Simulation summary

[r2SCAN] monoclinic Sr2GaSe4 (P21/c): speed of sound (shear waves, polycrystal) = 1.915 km s⁻¹, Debye characteristic temperature from elastic data = 209.6 K
[r2SCAN] trigonal AuSnSb (P3m1): speed of sound (shear waves, polycrystal) = 1.314 km s⁻¹, Debye characteristic temperature from elastic data = 150.7 K